Calculated properties

When a free-standing (111) slab of cubic (Fm-3m) HfO₂ with 5 cation layers (adsorbate density 1 HF/44 Å² on each face) is calculated with r2SCAN+rVV10 (remark: not checked against measurements; the film left that phase as it relaxed, and what it became depends on the search), the spacing between cation layers 1 and 2 (counted from the surface, mean of both faces) is 2.950 Å and the spacing between cation layers 2 and 3 (counted from the surface, mean of both faces) is 2.960 Å.

We ran HSE06 on Mg on In's site next to Zn on In's site in bixbyite In2O3 (space group Ia-3) (charge -1, spin 1/2, on the In site with 6 O at a mean 2.18 Å and the In site with 6 O at a mean 2.19 Å, about C1 symmetry, nucleus: Mg with 6 O at 2.10 to 2.18 Å, part of the defect, 2.18 Å from the atom with the most spin) (remark: this charge is never the stable one; the isotropic part lacks core polarization) and found that its principal ²⁵Mg hyperfine value (smallest in size) is 1.55 MHz, its principal ²⁵Mg hyperfine value (middle in size) is 2.29 MHz and its principal ²⁵Mg hyperfine value (largest in size) is 2.30 MHz.

We ran transition-state theory on HSE06-D3(BJ)//r2SCAN+rVV10 with a CCSD(T) cluster correction on the etch step (*C)2(*CH)CH + HCl(g) → (*C)(*CH)CHCl + *CH (HCl breaking the C-C back bond) on dimer-reconstructed diamond(100)-(2×1) capped with one H per dimer atom (in-plane cell area of 1.01 nm²) (remark: r2SCAN+rVV10 missed its lab check on barriers) and found that its log10 of the rate of crossing the barrier in s⁻¹ (from the gas at 1 Torr, per free site, 25 °C) is -69.8, its log10 of the rate of crossing the barrier in s⁻¹ (from the gas at 1 Torr, per free site, 250 °C) is -38.7, its log10 of the rate of crossing the barrier in s⁻¹ (from the gas at 1 Torr, per free site, 600 °C) is -22.2 and its log10 of the rate constant of crossing the barrier in s⁻¹ (from the adsorbed state, 25 °C) is -63.5.

When tantalum replacing indium (TaIn) in indium mononitride (InN) (+2 charge state, 1 × 10²⁰ defects per cm³, excluding scattering by free carriers, isotropic average) is calculated with HSE06 (partly with r2SCAN force constants) + T-matrix and Boltzmann transport (remark: the same calculation in r2SCAN missed its lab check on dopants that give free carriers; the defect's scattering is probably a little low; from a small supercell, whose images affect the defect strongly), the lattice thermal conductivity at 300 K (with only the defect's force-constant change) is 78.0 W/(m K).

We ran PBEsol on a single manganese adatom on silver (111) subjected to 1.5% in-plane biaxial compression (remark: not checked against measurements) and found that its hopping diffusion barrier in the easiest direction is 0.050 eV.

We ran PBEsol on polar orthorhombic (Pca21) ZrO2 with C on 3.12% of the anion sites and compensating vacancies on 3.12% of the O sites (stress-free, Zr32C2O60 cell, uniform polarization reversal with the polar and spacer layers swapping roles) (remark: the same calculation in r2SCAN+rVV10 missed its lab check; real films switch at far lower fields) and found that its intrinsic coercive field from the path's steepest slope (forward) is 7.6 MV/cm and its intrinsic coercive field from the path's steepest slope (backward) is 2.5 MV/cm.

We ran r2SCAN-D4//ωB97X-D3(BJ) on the bimolecular gas-phase abstraction step Cl + Ta(CH₃O)₅ → Ta(CH₃O)₄(HCHO) + HCl (remark: the same calculation in ωB97M-V missed its lab check on transition metals' reaction enthalpies) and found that its reaction enthalpy at 298 K is -58.3 kJ/mol.

We ran r2SCAN on an H atom (of a hydroxyl; nearest O at 1.007 and 1.60 Å; its O has Ga at 1.97 Å (which has 5 O), In at 2.22 Å (6 O), In at 2.36 Å (6 O)) at interstitial H (charge -1; as a hydroxyl; nearest metals Ga at 2.4 Å, In at 2.7 Å, Ga at 2.8 Å, Ga at 3.0 Å and Ga at 3.0 Å) in amorphous indium gallium zinc oxide with an atomic ratio of In:Ga:Zn = 3:2:1 (remark: such values missed their lab check, which had only other elements; a learned potential made the glass; metals trap two of the electrons, and in HSE06 such forms are almost never as stable as charge +1) and found that its quadrupole coupling C_Q of ²H is 0.177 MHz and its field-gradient asymmetry η is 0.10.

When the band of the Ru-C stretch of CH bonded to two C and Ru (mixed with the skeletal bend at CH bonded to two C and Ru; one mode per cell) at the reacting site after the step RuCp2 → Ru(C5H5)* + C5H5* on Ru(0001) with 0.25 ML of O in hcp hollows, (2×2) (simulation cell of 1.0 nm²) is calculated with r2SCAN+rVV10 (remark: not checked against measurements; the product may have lower forms), the infrared intensity (per cell, field normal to the surface) is 0.0 km/mol.

When the reaction O-In(acac)2* + H2O → O-In(OH)(acac)* + Hacac (co-reactant's ligand exchange; following O-H* + In(acac)3 → O-In(acac)2* + Hacac; the grafted In is bonded to two O of the surface) on amorphous InGaZnO₄ with 6.9 OH/nm² (surface supercell of 1.16 nm²) is calculated with HSE06-D3(BJ)//r2SCAN+rVV10 (remark: r2SCAN+rVV10 missed its lab check on barriers; a higher saddle may lie on the way; one patch of a glass that a learned potential made), the activation barrier (largest rise from a minimum to a saddle) is 1.07 eV.

When an O atom (bonded to 3 Ga; 1.80 Å from the defect) at an O vacancy (charge 0; the missing O was bonded to 3 Ga; nearest metals Ga at 1.6 Å, Ga at 2.5 Å, Zn at 2.6 Å, Ga at 2.6 Å and Ga at 3.3 Å) in amorphous indium gallium zinc oxide with an atomic ratio of In:Ga:Zn = 1:3:2 is calculated with r2SCAN (remark: such values missed their lab check; a learned potential made the glass), the quadrupole coupling C_Q of ¹⁷O is 5.47 MHz and the field-gradient asymmetry η is 0.15.

We ran r2SCAN-D4//ωB97X-D3(BJ) on the reactant complex of the gas-phase addition MoO2(acac)2 + SiH2Cl2 → MoO(SiH2ClO)(acac)2Cl (singlet; acac: acetylacetonate) (remark: not checked against measurements) and found that its enthalpy at 298 K relative to the separated reactants is -26.1 kJ/mol.

We ran r2SCAN on AlSb (F-43m) with Ge replacing 3.12% of the Sb atoms (5.4×10²⁰ cm⁻³) (ordered neutral dopants, r2SCAN+rVV10 lattice parameters of the pristine host, spin-orbit coupling neglected) (remark: not checked against measurements) and found that its band velocity relative to the undoped band's (corrected for the array's band folding, at the Fermi surface) is 0.99, its spectral weight kept by the unfolded band (at the Fermi surface) is 97 %, its share of the band on Ge (at the Fermi surface) is 4.0 % and its share of the band on the replaced atom before doping (at the Fermi surface) is 2.7 %.

When the reaction Ir(EtCp)(chd)* → Ir(cyclo[C(CHCH3)CHCHCHCH])(chd)* + H* on Ir(111) precovered with 5.6 CO per nm² (1.61 nm² cell, chd: 1,3-cyclohexadiene) is calculated with RPBE//rev-vdW-DF2, the energy of the transition state less that on the clean surface, both relative to the gas is 0.68 eV.

We ran PBEsol on Zn on Ta's site in rock-salt TaC (space group Fm-3m) (remark: not checked against measurements) and found that its change in formation energy at a hydrostatic volume change of -1.5% is -18 meV, its change in formation energy at a hydrostatic volume change of +1.5% is 11 meV, its change in formation energy at -2% biaxial strain in the (001) plane is -101 meV, its change in formation energy at +2% biaxial strain in the (001) plane is -23 meV, its change in formation energy at -1% strain under uniaxial stress along [100] is -16 meV and its change in formation energy at +1% strain under uniaxial stress along [100] is -3 meV.

We ran DD-PBE0 on HSE06 geometries on interstitial Rh in diamond cubic Si (space group Fd-3m) (charge +1, spin 1, about Td symmetry, nucleus: Si with 4 Si at 2.35 Å, 4.75 Å from the atom with the most spin, mean of 4 alike) (remark: the isotropic part lacks core polarization) and found that its isotropic ²⁹Si hyperfine coupling a is 0.95 MHz and its axial ²⁹Si hyperfine coupling b (A∥ = a + 2b) is -0.03 MHz.

When a Ti atom (bonded to 1 H at 1.96 Å, 2 C at 2.07 Å and 2 Al at 2.86 to 2.99 Å; bonded to the added H; 2.2 Å into the electrode from the electrode's other outer plane) at interstitial H (4.0 Å into the electrode from the electrode's outer plane) in a stack of amorphous HfO2 between Ti3AlC(001) electrodes is calculated with PBEsol ΔSCF on r2SCAN geometries (remark: atoms' shifts narrowly missed their lab check; one small model of the interface; the stack's own moments are left out), the core-level Ti 2p binding-energy shift (relative to the same atom without the defect) is -0.03 eV, the initial-state part of the Ti 2p shift (relative to the same atom without the defect) is -0.04 eV and the final-state (screening) part of the Ti 2p shift (relative to the same atom without the defect) is 0.01 eV.

We ran r2SCAN with semicore states on a Ga atom (bonded to 5 O at 1.87 to 2.09 Å) (the higher in coupling of 2 such) in amorphous form of Ga₂O₃ (melt-quench model no. 6, without defects) (remark: such values missed their lab check; a learned potential made the glass) and found that its quadrupole coupling C_Q of ⁷¹Ga is 23.9 MHz.

When the step along [010] on the (100) surface of cobalt metal (Co) (space group Fm3̄m, #225) (vicinal (301), 5.2 Å terraces, step height 1 ML, no reconstruction, Co site with CN = 9 for r_cut = 2.94 Å) is calculated with PBEsol, the outward displacement from the bulk site (normal to the vicinal surface) is 0.02 Å, the mean change in its bond lengths from the bulk is -0.2 %, the centre of its occupied d states (relative to the Fermi level) is -2.06 eV and the atomic magnetic moment is 1.74 μB.

We ran PBEsol on HSE06 geometries on niobium replacing silicon (NbSi) in 4H-carborundum (4H polytype, charge 0, spin 1/2, on the quasi-cubic site of Si, about C1 symmetry, nucleus: Si with 4 C at 1.86 to 1.90 Å, 3.22 Å from the atom with the most spin) (remark: not fully relaxed; the isotropic part lacks core polarization) and found that its isotropic ²⁹Si hyperfine coupling a is -36.1 MHz and its axial ²⁹Si hyperfine coupling b (A∥ = a + 2b) is -1.37 MHz.

When the gas-phase ligand exchange Ni(EtCp)2 + AlCl3 → Ni(EtCp)Cl + Al(EtCp)Cl2 is calculated with ωB97X-D3(BJ), the Ni-C distance (reacting bond in the first reactant) is 2.18 Å, the Ni-C Mayer bond order (reacting bond in the first reactant) is 1.85, the Hirshfeld charge on the Ni in the first reactant is 0.22 e, the Al-Cl distance (reacting bond in the second reactant) is 2.07 Å, the Al-Cl Mayer bond order (reacting bond in the second reactant) is 1.27 and the Hirshfeld charge on the Al in the second reactant is 0.54 e.

When a C atom (in C2H5; bonded to 2 H and C, and to Al of the surface) of reacted GaEt3 (split into C4H10Ga (on Al and N) and C2H5 (on Al)) on clean AlN(101̄0) (surface coverage 1.08 nm⁻²) is calculated with PBEsol ΔSCF on r2SCAN+rVV10 geometries (remark: not checked against measurements; other products may be lower), the core-level C 1s binding-energy shift (relative to C bonded to 2 H, C and Ga in gaseous GaEt3) is -1.73 eV.

When the band of the antisymmetric C-H stretch of CH2 bonded to C and O (one mode per cell) at the reacting site after the step O-H* + SiMe3(OEt) → O-SiMe2(OEt)* + CH4 on OH-terminated α-cristobalite SiO₂(101) with 4.9 single Si-OH groups per nm² (simulation cell of 1.6 nm²) is calculated with r2SCAN+rVV10 (remark: the product may have lower forms), the mean length of the stretching bonds is 1.097 Å and the Cartesian force constant between the bond's two atoms (along the bond) is 28.8 eV/Å².

We ran ωB97M-V without VV10//ωB97X-D3(BJ) on gaseous MnEt(CO)4 (name: tetracarbonyl(ethyl)manganese) (remark: not checked against measurements) and found that its mean static electronic polarizability is 16.9 Å³.